{"compound": "MgAu4Zn3", "space_group": "R-3m", "method": "r²SCAN, from the Fermi surface", "mean plasma frequency [eV]": 8.48}
{"compound": "Mo₃SiC(130) slab", "space_group": "Cmcm, #63", "method": "DFT-r2SCAN", "work function [eV]": 4.55}
{"compound": "LiMoO₃", "space_group": "R3c, #161", "method": "DFT-r2SCAN", "shear modulus [GPa]": 101, "Young's modulus [GPa]": 246}
{"compound": "K₃Y₂ScS₆", "space_group": "C2, #5", "method": "DFT-r2SCAN", "net magnetic moment [μB/atom]": 0.00}
{"compound": "CaP₄", "space_group": "P2₁/c, #14", "method": "DFT-HSE06", "computed band gap [eV]": 1.09}
{"compound": "Ti9Ge7", "space_group": "P312", "method": "DFT-PBEsol", "net magnetic moment [μB/atom]": 0.00}
{"compound": "MoSb₂O₆", "space_group": "P1̄, #2", "method": "r²SCAN+rVV10", "bulk modulus [GPa]": 56}
{"compound": "BaZnBi₂", "space_group": "I4/mmm, #139", "method": "DFT-r2SCAN", "formation energy [eV/atom]": -0.61}
{"compound": "Cu₂MgO₄", "space_group": "P2/m, #10", "method": "r²SCAN+U", "volume [Å³/atom]": 12.4}
{"compound": "NiPd₄O₅", "space_group": "P4₂/m, #84", "system": "temperature: 300", "method": "DFT-HSE06", "share of the heat-carrying phonons' scattering that is by four-phonon collisions at 300 K by the Boltzmann equation in HSE06 [%]": 9.4, "free path beyond which half of the heat is carried at 300 K by the Boltzmann equation in HSE06 [nm]": 225.9, "rise in the lattice thermal conductivity in HSE06 at 300 K with one isotope of each element [%]": 9.2}
{"compound": "Cs₄NbInP₄", "space_group": "P2₁2₁2, #18", "method": "DFT-r2SCAN", "net magnetic moment [μB/atom]": 0.00}
{"compound": "manganese monoboride (MnB)", "space_group": "I4₁/amd, #141", "method": "DFT-r2SCAN", "density [g/cm³]": 6.50, "energy above competing phases [meV/atom]": 12, "cohesive energy [eV/atom]": 5.17, "states at Fermi level [per eV per atom]": 0.29, "measured": "MnB (orthorhombic, Pnma): density = 6.45 g/cm³"}
{"compound": "K4Tl8La4SeS11", "space_group": "Pm", "method": "r²SCAN+rVV10", "formation energy [eV/atom]": -1.41}
{"compound": "Al₃Ti₄Ta₂NbO₂₀", "space_group": "C2/m, #12", "method": "DFT-r2SCAN", "net magnetic moment [μB/atom]": 0.00}
{"compound": "AlSeBr", "space_group": "P6₃mc, #186", "method": "r²SCAN+rVV10", "volume [Å³/atom]": 27.2}
{"compound": "V5S8", "space_group": "C2/m", "method": "DFT-r2SCAN", "shear modulus [GPa]": 51, "Young's modulus [GPa]": 124}
{"compound": "NdHfSi4C2N5", "space_group": "Cc", "system": "temperature: 300", "method": "DFT-r2SCAN", "lattice thermal conductivity along c at 300 K by the Boltzmann equation in r2SCAN [W/(m K)]": 3.52}
{"compound": "Cu₃AlGeS₅", "space_group": "Cc, #9", "method": "DFT-r2SCAN", "density [g/cm³]": 4.09, "energy above competing phases [meV/atom]": 6, "cohesive energy [eV/atom]": 4.02}
{"compound": "CuHg₂GaTe₄", "space_group": "Pmn2₁, #31", "method": "r²SCAN+rVV10", "formation energy [eV/atom]": -0.23}
{"compound": "Sr₅As₄", "space_group": "Cmce, #64", "system": "temperature: 300", "method": "PET-OMAD, anharmonic (SCPH), on a structure that the potential relaxed and DFT didn't", "anharmonicity σ, without zero-point motion, at 300 K by SCPH in a learned potential": 0.24}
{"compound": "Cu3Au-type Mg₃In(111) slab", "method": "DFT-r2SCAN", "surface energy [J/m2]": 0.55}
{"compound": "Ba₃ScTe₅", "space_group": "P6₃/mcm, #193", "method": "r²SCAN, for the best-conducting or the mean polarisation", "photon energy at which transitions between bands give an ε2 of 1 for the best-conducting or the mean polarisation [eV]": 0.36}
{"compound": "aluminum antimonate (AlSbO₄)", "space_group": "Cmmm, #65", "system": "temperature: 300", "method": "DFT-r2SCAN", "lattice thermal conductivity in its best direction at 300 K by the Boltzmann equation in r2SCAN [W/(m K)]": 58.74, "mean lattice thermal conductivity with one isotope of each element at 300 K by the Boltzmann equation in r2SCAN [W/(m K)]": 45.42, "share of the heat-carrying phonons' scattering that is by four-phonon collisions at 300 K by the Boltzmann equation in r2SCAN [%]": 2.4, "free path beyond which half of the heat is carried at 300 K by the Boltzmann equation in r2SCAN [nm]": 72.7, "lattice thermal conductivity along a at 300 K by the Boltzmann equation in r2SCAN [W/(m K)]": 47.59, "lattice thermal conductivity along b at 300 K by the Boltzmann equation in r2SCAN [W/(m K)]": 28.49}
{"compound": "NiHf3S6", "space_group": "R-3", "method": "Boltzmann transport at a constant relaxation time (r²SCAN's bands fitted to HSE06's, with spin-orbit coupling)", "peak power factor with holes at 300 K for 10 fs [μW/(cm K²)]": 20.1, "peak power factor with holes at 300 K for 10 fs along the best axis [μW/(cm K²)]": 29.4, "Seebeck coefficient without doping at 300 K [μV/K]": -2, "conductivity mass with 10²⁰ electrons per cm³ at 300 K [mₑ]": 0.32, "Seebeck coefficient with 10²⁰ electrons per cm³ at 300 K from the bands alone [μV/K]": -67, "conductivity mass with 10²⁰ holes per cm³ at 300 K [mₑ]": 0.56}